Simulation summary

B2PN (space group P-4m2, #115) by GFN1-xTB (tight binding) -> energy of mixing from BP and BN in the F-43m structure 475.1 meV/atom